When K2BaSrAs2 in R3m is calculated with hybrid DFT (HSE06), the calculated E<sub>gap</sub> is 1.59 eV.
We ran hybrid DFT (HSE06) on CsGeI2Br in Pm and found that its calculated E<sub>gap</sub> is 1.04 eV.
We ran DFT (r2SCAN) on YMgRh4 in F-43m and found that its calculated E<sub>gap</sub> is 0.00 eV.
When Ni<sub>2</sub>FeSi in P4/mmm is calculated with DFT (r2SCAN), the calculated E<sub>gap</sub> is 0.00 eV.
When CaRhH in P4/mmm is calculated with DFT (r2SCAN), the calculated E<sub>gap</sub> is 0.00 eV.
We ran hybrid DFT (HSE06) on LiBeSb in R3m and found that its calculated E<sub>gap</sub> is 1.45 eV.
When SrBi<sub>2</sub>O<sub>4</sub> in R-3m is calculated with hybrid DFT (HSE06), the calculated E<sub>gap</sub> is 3.19 eV.
We ran DFT (PBEsol) on ordered Cs<sub>1.5</sub>Na<sub>0.5</sub>Te in Cmcm and found that its calculated E<sub>gap</sub> is 1.69 eV.